Simulation summary

Calculations on C18H15F4IrNO (space group P-1, no. 2) with r²SCAN+rVV10 yield an unsigned quadrupole coupling constant (QCC) of Ir of 498 MHz, a highest pure quadrupole resonance frequency of iridium of 259 MHz and a η of the EFG at O of 0.24.
With r2SCAN, we obtain for Ca2Rh3AuSn4 (space group P-4m2, no. 115) an unsigned quadrupole coupling constant (QCC) of Au of 154 MHz and a highest pure quadrupole resonance frequency of gold of 77.2 MHz.
With r2SCAN, we obtain for BaAu2Zn2 (space group I4/mmm, no. 139) an unsigned quadrupole coupling constant (QCC) of Au of 132 MHz and a highest pure quadrupole resonance frequency of gold of 66.0 MHz.
Calculations on Ca8NiAu2 (space group C2/m, no. 12) with r2SCAN yield an unsigned quadrupole coupling constant (QCC) of Au of 161 MHz and a highest pure quadrupole resonance frequency of gold of 80.7 MHz.
With r²SCAN+rVV10, we obtain for CsAuSe3 (space group C2/c, no. 15) an unsigned quadrupole coupling constant (QCC) of Au of 625 MHz and a highest pure quadrupole resonance frequency of gold of 313 MHz.
With r²SCAN+rVV10, we obtain for C26H29HgNO3 (space group P1, no. 1) an unsigned quadrupole coupling constant (QCC) of Hg of 1124 MHz and a highest pure quadrupole resonance frequency of mercury of 562 MHz.
With r2SCAN, we obtain for Ba2AuIn (space group P4/mmm, no. 123) an unsigned quadrupole coupling constant (QCC) of Au of 62.8 MHz and a highest pure quadrupole resonance frequency of gold of 31.4 MHz.
With r²SCAN+rVV10, we obtain for CaAu2F12 (space group C2) an unsigned quadrupole coupling constant (QCC) of Au of 46.9 MHz and a highest pure quadrupole resonance frequency of gold of 23.5 MHz.
With r2SCAN, we obtain for La2Ir2Cu (space group Immm, no. 71) an unsigned quadrupole coupling constant (QCC) of Ir of 765 MHz and a highest pure quadrupole resonance frequency of iridium of 408 MHz.
Calculations on La2RhIrB2N2 (space group P-4m2, no. 115) with r2SCAN yield an unsigned quadrupole coupling constant (QCC) of B of 1.34 MHz and a highest pure quadrupole resonance frequency of boron of 0.675 MHz.
With r2SCAN, we obtain for Mg2IrAu (space group P4/mmm) an unsigned quadrupole coupling constant (QCC) of Ir of 206 MHz, a highest pure quadrupole resonance frequency of iridium of 103 MHz, a V_zz(Au) of 25.8 ×10²¹ V/m², a η of the EFG at Au of 0.00, an unsigned quadrupole coupling constant (QCC) of Au of 342 MHz and a highest pure quadrupole resonance frequency of gold of 171 MHz.
Calculations on LaAuZn (space group P63/mmc) with r2SCAN yield an unsigned quadrupole coupling constant (QCC) of Au of 533 MHz and a highest pure quadrupole resonance frequency of gold of 266 MHz.
Calculations on RbHgCl3 (space group C2/m, no. 12) with r²SCAN+rVV10 yield an unsigned quadrupole coupling constant (QCC) of Hg of 242 MHz and a highest pure quadrupole resonance frequency of mercury of 139 MHz.
With r2SCAN, we obtain for MgIr2Zn6 (space group R-3m, no. 166) an unsigned quadrupole coupling constant (QCC) of Ir of 158 MHz and a highest pure quadrupole resonance frequency of iridium of 79.2 MHz.
With r2SCAN, we obtain for BaSrIn (space group C2/m) an unsigned quadrupole coupling constant (QCC) of Sr of 30.9 MHz, a highest pure quadrupole resonance frequency of strontium of 5.14 MHz, a V_zz(In) of -3.25 ×10²¹ V/m², a η of the EFG at In of 0.04, an unsigned quadrupole coupling constant (QCC) of In of 60.7 MHz and a highest pure quadrupole resonance frequency of indium of 10.1 MHz.
With r2SCAN, we obtain for SrIrAl9 (space group P63/mmc, no. 194) an unsigned quadrupole coupling constant (QCC) of Ir of 92.8 MHz and a highest pure quadrupole resonance frequency of iridium of 46.4 MHz.
Calculations on SrAu4Al4 (space group I4/m, no. 87) with r2SCAN yield an unsigned quadrupole coupling constant (QCC) of Au of 462 MHz and a highest pure quadrupole resonance frequency of gold of 236 MHz.
With r2SCAN, we obtain for Pd4Au4In (space group I4/mmm, no. 139) an unsigned quadrupole coupling constant (QCC) of Au of 78.9 MHz and a highest pure quadrupole resonance frequency of gold of 39.5 MHz.
Calculations on Sr6IrAu (space group C2/m, no. 12) with r²SCAN+rVV10 yield an unsigned quadrupole coupling constant (QCC) of Au of 79.8 MHz and a highest pure quadrupole resonance frequency of gold of 40.3 MHz.
With r2SCAN, we obtain for BaIr2Zn5 (space group Immm) an unsigned quadrupole coupling constant (QCC) of Ir of 78.5 MHz and a highest pure quadrupole resonance frequency of iridium of 42.9 MHz.
Calculations on Cr2IrTe6 (space group C2/m) with r²SCAN+rVV10 yield an unsigned quadrupole coupling constant (QCC) of Ir of 69.4 MHz and a highest pure quadrupole resonance frequency of iridium of 37.0 MHz.
With r2SCAN, we obtain for K3Na2HgF9 (space group P-3m1, no. 164) an unsigned quadrupole coupling constant (QCC) of Hg of 35.1 MHz and a highest pure quadrupole resonance frequency of mercury of 17.5 MHz.
With r2SCAN, we obtain for BaAu2Sn2 (space group I4/mmm, no. 139) an unsigned quadrupole coupling constant (QCC) of Au of 64.5 MHz and a highest pure quadrupole resonance frequency of gold of 32.3 MHz.
With r2SCAN, we obtain for HfAuSi (space group Cmcm, no. 63) an unsigned quadrupole coupling constant (QCC) of Au of 77.0 MHz, a highest pure quadrupole resonance frequency of gold of 43.3 MHz and a η of the EFG at Si of 0.25.
Calculations on TlAgHgS2 (space group C2/m, no. 12) with r²SCAN+rVV10 yield an unsigned quadrupole coupling constant (QCC) of Hg of 527 MHz and a highest pure quadrupole resonance frequency of mercury of 265 MHz.
Calculations on SrAuZn2Al (space group Imm2) with r2SCAN yield an unsigned quadrupole coupling constant (QCC) of Au of 115 MHz and a highest pure quadrupole resonance frequency of gold of 57.8 MHz.
Calculations on Mg3IrPd2Sn3 (space group P-62m) with r2SCAN yield an unsigned quadrupole coupling constant (QCC) of Ir of 307 MHz, a highest pure quadrupole resonance frequency of iridium of 154 MHz and a V_zz(Pd) of 0.02 ×10²¹ V/m².
With r²SCAN+rVV10, we obtain for Cu2HgSiTe2Se2 (space group C2, no. 5) an unsigned quadrupole coupling constant (QCC) of Hg of 109 MHz and a highest pure quadrupole resonance frequency of mercury of 55.6 MHz.
With r2SCAN, we obtain for LaHg3 (space group P63/mmc, no. 194) an unsigned quadrupole coupling constant (QCC) of Hg of 119 MHz and a highest pure quadrupole resonance frequency of mercury of 67.2 MHz.
With r2SCAN, we obtain for Nb2IrB2 (space group P4/mbm, no. 127) an unsigned quadrupole coupling constant (QCC) of Ir of 115 MHz, a highest pure quadrupole resonance frequency of iridium of 57.7 MHz, a V_zz(B) of -0.05 ×10²¹ V/m², a η of the EFG at B of 0.35, an unsigned quadrupole coupling constant (QCC) of B of 0.045 MHz and a highest pure quadrupole resonance frequency of boron of 0.023 MHz.
With r²SCAN+rVV10, we obtain for MnIrO6 (space group C2, no. 5) an unsigned quadrupole coupling constant (QCC) of Ir of 326 MHz and a highest pure quadrupole resonance frequency of iridium of 173 MHz.
Calculations on Ca5Ge2Sb (space group I4/mcm, no. 140) with r2SCAN yield an unsigned quadrupole coupling constant (QCC) of Sb of 41.8 MHz and a highest pure quadrupole resonance frequency of antimony of 12.1 MHz.